Computed values

When a substitutional Cu impurity at the Mn site in Ga$_{2}$Co$_{2}$Ir$_{2}$FeMn (No. 115) (on 1 of 4 sublattice sites) is calculated with DFT (r2SCAN) (remark: doubtful), the net magnetic moment of the simulation cell (spin only) is 36.07 μB.
When a neutral vacancy on the Fe sublattice in Fe$_{2}$CdO$_{4}$ (No. 141) (28-atom simulation cell) is calculated with BLYP (remark: doubtful), the net magnetic moment of the simulation cell (spin only) is 0.341 μB and the maximum local spin moment is 3.843 μB.
We ran rVV10 on a substitutional Hg impurity at the In site (site 1 of 2) in In$_{2}$MgSe$_{4}$ (No. 82) (on 1 of 10 sublattice sites) (remark: doubtful: the moment doesn't fit the electron count, so bands are partly filled on this k-mesh) and found that its net magnetic moment of the simulation cell (spin only) is 0.746 μB and its maximum local spin moment is 0.062 μB.
When Pb substituting for Al in chalcopyrite AgAlSe2 (I-42d) (1 in 10) is calculated with DFT (r2SCAN), the net magnetic moment of the simulation cell (spin only) is 1 μB and the maximum local spin moment is 0.123 μB.
We ran DFT (r2SCAN) on a substitutional Cu impurity at the Ca site in orthorhombic TiCaO$_{3}$ (No. 62) (on 1 of 8 sublattice sites) and found that its net magnetic moment of the simulation cell (spin only) is 1 μB and its maximum local spin moment is 0.662 μB.
We ran TASK on a substitutional Ag impurity at the Pt site in PtMnGe (No. 187) (on 1 of 12 sublattice sites) (remark: doubtful) and found that its net magnetic moment of the simulation cell (spin only) is 49.12 μB.
When a neutral vacancy on the Ir sublattice in IrCuCl$_{6}$ (No. 12) (32-atom simulation cell) is calculated with HSEsol, the net magnetic moment of the simulation cell (spin only) is 7 μB and the maximum local spin moment is 0.695 μB.
When a substitutional La impurity at the Pu site in PuCl$_{3}$ (No. 176) (on 1 of 6 sublattice sites) is calculated with DFT-PBEsol, the net magnetic moment of the simulation cell (spin only) is 25 μB and the maximum local spin moment is 4.741 μB.
When a substitutional Cu impurity at the Fe site in In$_{2}$FeSe$_{4}$ (No. 82) (on 1 of 5 sublattice sites) is calculated with DFT (r2SCAN), the net magnetic moment of the simulation cell (spin only) is 17 μB and the maximum local spin moment is 3.532 μB.
When a neutral Mo vacancy in W2MoS5Te (P3m1) (36-atom cell) is calculated with HSE06+D3(BJ) (remark: doubtful), the net magnetic moment of the simulation cell (spin only) is 1.996 μB.
We ran AM05 on a substitutional W impurity at the Cu site in rhombohedral beta-CuCNS (on 1 of 8 sublattice sites) (remark: doubtful: the moment doesn't fit the electron count, so bands are partly filled on this k-mesh) and found that its net magnetic moment of the simulation cell (spin only) is 0.790 μB and its maximum local spin moment is 0.337 μB.
We ran r2SCAN+rVV10 on a substitutional As impurity at the Ni site in NiBa$_{3}$O$_{4}$ (No. 167) (on 1 of 4 sublattice sites) and found that its net magnetic moment of the simulation cell (spin only) is 5 μB and its maximum local spin moment is 1.303 μB.
We ran DFT-PBEsol on a substitutional Co impurity at the Pd site in Zn$_{2}$PdMg$_{5}$ (No. 69) (on 1 of 8 sublattice sites) (remark: doubtful) and found that its net magnetic moment of the simulation cell (spin only) is 0.567 μB and its maximum local spin moment is 0.575 μB.
We ran MS1 on a neutral vacancy on the Sb sublattice in HSbS$_{2}$ (No. 2) (32-atom simulation cell) and found that its net magnetic moment of the simulation cell (spin only) is 0.999 μB and its maximum local spin moment is 0.137 μB.
When a substitutional Bi impurity at the Si site in tetragonal SiS$_{2}$ (No. 122) (on 1 of 16 sublattice sites) is calculated with DFT (r2SCAN), the net magnetic moment of the simulation cell (spin only) is 1 μB and the maximum local spin moment is 0.138 μB.
When a neutral native I interstitial in Hg$_{2}$AgI$_{5}$ (No. 1) (32-atom simulation cell) is calculated with DFT (r2SCAN), the net magnetic moment of the simulation cell (spin only) is 1 μB and the maximum local spin moment is 0.186 μB.